DFT results

compound, space group, theory, result, observed
cubic Li-Au-Bi compound Li2AuBi, F-43m, DFT-r2SCAN, calculated density 9.10 g/cm³; formation energy with respect to competing phases 30 meV per atom; atomization energy per atom 2.68 eV/atom; total density of states (TDOS) at EF 0.10 per eV per atom, -
cubic thallium uranium oxide Tl3U4O12, Im-3m, DFT-r2SCAN, calculated density 9.27 g/cm³; formation energy with respect to competing phases 19 meV per atom; atomization energy per atom 6.13 eV/atom; total density of states (TDOS) at EF 0.84 per eV per atom, -
KTcCuH9, Amm2, DFT-r2SCAN, calculated density 2.70 g/cm³; formation energy with respect to competing phases 32 meV per atom; atomization energy per atom 2.78 eV/atom, -
AlN, Fm-3m, DFT-PBE, calculated density 4.04 g/cm³; formation energy with respect to competing phases 169 meV per atom; atomization energy per atom 5.56 eV/atom, "AlN (hexagonal, P63mc): density 3.26 g/cm³ (theoretical), cohesive energy 5.8 eV per atom (atomization energy from thermochemical data at 298 K)"